Crystal	Case	Functional	Remark	Share of the conduction band edge on F [%]	Spin splitting of the conduction band edge (minority minus majority) [eV]
2H-WS2 (P63/mmc) with F on 6.25% of the S sites (2.3×10²¹ cm⁻³)	bulk layered crystal, periodic array of neutral dopants, at the undoped r2SCAN+rVV10 lattice, site symmetry m, no spin-orbit coupling	LAK on r²SCAN+rVV10 geometries	not checked against measurements; another form is close in energy, and other methods may prefer it	2.0	-0.024